| crystal | symmetry | case | theory | remark | result |
|---|---|---|---|---|---|
| baddeleyite-type HfO2 | - | Sc_Hf-F_O pair | HSE06 | shallow levels aren't counted | highest stable q 1 e; lowest stable charge state -1 e |
| 4H-SiC | - | B_Si-B_C pair | HSE06 | shallow levels aren't counted | highest stable q 0 e; lowest stable charge state -2 e |
| wurtzite AlN | P63mc | Si on Al's site next to Y on Al's site | HSE06 | shallow levels aren't counted | highest stable q 1 e; lowest stable charge state -1 e |
| wurtzite GaN | P63mc | Li on Ga's site next to a vacancy of N | HSE06 | shallow levels aren't counted | highest stable q 1 e; lowest stable charge state -1 e |
| quartz (SiO2) | P3_221 | C_Si-C_Si pair | HSE06 | shallow levels aren't counted | highest stable q 1 e |